Simulation summary

Ca9Ir (P-3m1) by DFT-r2SCAN => calculated E$_{gap}$ 0.0 eV
Na$_{23}$Nb$_{8}$O$_{32}$ (Cm) by DFT-HSE06 => calculated E$_{gap}$ 1.9 eV
Pb$_{7}$HgAl$_{16}$Se$_{16}$S$_{16}$ (P2) by HSEsol => E$_{f}$ -1.0 eV per atom
Li2CdSiS4 (C2), Ag on Cd's site by the study of a defect (r2SCAN, against HSE06's band edges, with one trapped carrier's self-interaction removed) => energy of formation of the defect with the Fermi energy at the gap centre, in the growth limit that favours it -0.65 eV
NbPtAl (Cmcm) by DFT-r2SCAN => energy relative to the most stable decomposition products 37 meV atom⁻¹, E$_{coh}$ per atom 6.00 eV per atom, electronic density of states at the Fermi level N(E$_{F}$) 0.54 per eV per atom
Hf2Si2SbAs (Pmma) by DFT-r2SCAN => atomic volume 19 Å3/atom
Pd3Pb3Bi4 (I-43d), (110) surface, slab: large by DFT-r2SCAN => E$_{ad}$ of H using r²SCAN 0.13 eV, CO adsorption energy using the regularized-restored SCAN (r²SCAN) functional -0.77 eV, r²SCAN adsorption energy difference ΔE_H − ΔE_CO 0.90 eV
Co$_{8}$ZnAl$_{7}$ (Pm$\bar{3}$m) by DFT-r2SCAN => shear modulus 127 GPa, elastic modulus 303 GPa
BaCuInS$_{3}$ (Pna2$_{1}$) by r2SCAN+rVV10 => bulk elastic modulus 51 GPa
CsSbS$_{2}$ (C2/c), tin incorporated on the antimony sublattice by r2SCAN+rVV10, against HSE06's band edges => acceptor level above the VBM 1.23 eV, ionization energy of the deepest defect level, measured from the nearer band edge 1.23 eV
Zn$_{2}$AlSbSe$_{2}$ (Imm2) by DFT-r2SCAN => clamped-ion permittivity ε$_{∞}$ computed with the r2SCAN functional 7.70
sulfur trioxide (P2$_{1}$2$_{1}$2$_{1}$) by DFT-HSE06 => calculated E$_{gap}$ 7.6 eV
Ba5Sb4Te3 (C2/m) by r2SCAN+rVV10 => shear modulus 15 GPa, elastic modulus 40 GPa
MgIn$_{4}$Al$_{2}$SiP$_{8}$ (P2), (10$\bar{1}$) surface by r2SCAN+rVV10 (remark: may be polar) => surface formation energy 1.0 J m-2
Ga$_{3}$Al$_{8}$IrO$_{18}$ (P2$_{1}$/m) by DFT-HSE06 => calculated E$_{g}$^SOC 3.46 eV, theoretical density 5.10 g cm⁻³, energy relative to the most stable decomposition products 34 meV atom⁻¹
Hf$_{29}$TiO$_{32}$N$_{18}$ (Cm) by DFT-HSE06 => calculated E$_{gap}$ 1.3 eV